First-principles data

Crystal & Space group & Case & Method & Result & lab value \\
\hline
double perovskite Ba2MnWO6 & Fm-3m & - & r2SCAN+U & modulus of rigidity 68 GPa; Young's modulus 175 GPa & - \\
copper scandium sulfide Cu3Sc5S4 & R-3m, No. 166 & (01-18) surface & r²SCAN & electron work function 2.86 eV & - \\
magnesium nickel oxide Mg12Ni3O16 & I4/mmm, No. 139 & - & r2SCAN+U & maximum atomic magnetic moment μ_max 1.52 Bohr magnetons; magnetization 0.00 T; energy of the lowest non-ferromagnetic order relative to the ferromagnetic state -14 meV per magnetic atom & - \\
hexagonal La2O3 & P-3m1, No. 164 & - & r²SCAN & calculated bandgap energy 4.23 eV & band gap 5.9 eV \\